First-principles data

Q: What does the study of a defect (r2SCAN, against HSE06's band edges) give for S at an interstitial site (S_i) in Mg2GeSiN4 [Pmn21, orthorhombic]?
A: The defect formation energy at mid-gap under the most favorable growth conditions is 5.77 eV and the ΔEf of the interstitial (EF at mid-gap, μ of the pure element) is 3.29 eV.

Task: estimate the the study of a defect (r2SCAN, against HSE06's band edges) result for N at an interstitial site (N_i) in CuGaOS [P21/c, monoclinic].
Answer: defect formation energy at mid-gap under the most favorable growth conditions 3.86 eV and ΔEf of the interstitial (EF at mid-gap, μ of the pure element) 2.83 eV

Task: estimate the the study of a defect (r2SCAN, against HSE06's band edges) result for a Cu atom occupying a Mg lattice site (Cu_Mg) in Mg2GeS4 [Pnma, orthorhombic].
Answer: defect formation energy at mid-gap under the most favorable growth conditions 0.86 eV and E_form (lowest-energy defect site, midgap EF, growth conditions favouring the defect) 0.86 eV

Q: What does the study of a defect (r2SCAN, against HSE06's band edges) give for Li at an interstitial site (Li_i) in diamond-cubic Ge?
A: The defect formation energy at mid-gap under the most favorable growth conditions is 0.68 eV and the ΔEf of the interstitial (EF at mid-gap, μ of the pure element) is 0.07 eV.

Task: estimate the the study of a defect (r2SCAN, against HSE06's band edges) result for an Ag atom occupying a Ge lattice site (Ag_Ge) in Ge4Se3S [Pmn21, orthorhombic].
Answer: defect formation energy at mid-gap under the most favorable growth conditions -0.41 eV

Q: What does the study of a defect (r2SCAN+rVV10, against HSE06's band edges) give for O on Se's site in 3R-MoSe2 [R3m]?
A: The defect formation energy at mid-gap under the most favorable growth conditions is 0.67 eV and the E_form (lowest-energy defect site, midgap EF, growth conditions favouring the defect) is 0.67 eV.

Task: estimate the the study of a defect (r2SCAN+rVV10, against HSE06's band edges) result for Zn at an interstitial site (Zn_i) in WZ InP.
Answer: defect formation energy at mid-gap under the most favorable growth conditions 1.79 eV and ΔEf of the interstitial (EF at mid-gap, μ of the pure element) 1.79 eV

Task: estimate the the study of a defect (r2SCAN+rVV10, against HSE06's band edges) result for In on Al's site in In7AlAs8 [F-43m].
Answer: defect formation energy at mid-gap under the most favorable growth conditions -0.17 eV and E_form (lowest-energy defect site, midgap EF, growth conditions favouring the defect) -0.17 eV

Q: What does the study of a defect (r2SCAN+rVV10, against HSE06's band edges) give for Co at an interstitial site (Co_i) in magnesium zinc tin arsenide MgZnSn2As4 [I-4, tetragonal]?
A: The defect formation energy at mid-gap under the most favorable growth conditions is 2.15 eV and the ΔEf of the interstitial (EF at mid-gap, μ of the pure element) is 1.62 eV.

Q: What does the study of a defect (r2SCAN+rVV10, against HSE06's band edges) give for H at an interstitial site (H_i) in RbBa2Bi5 intermetallic [Cmc21, orthorhombic]?
A: The defect formation energy at mid-gap under the most favorable growth conditions is 1.33 eV.

Task: estimate the the study of a defect (r2SCAN+rVV10, against HSE06's band edges, with one trapped carrier's self-interaction removed) result for Tl on Pb's site in Cs2PbO2 [P-1].
Answer: defect formation energy at mid-gap under the most favorable growth conditions 0.28 eV

Task: estimate the the study of a defect (r2SCAN, against HSE06's band edges) result for Mg at an interstitial site (Mg_i) in rankinite (Ca3Si2O7).
Answer: defect formation energy at mid-gap under the most favorable growth conditions 1.00 eV and ΔEf of the interstitial (EF at mid-gap, μ of the pure element) -0.41 eV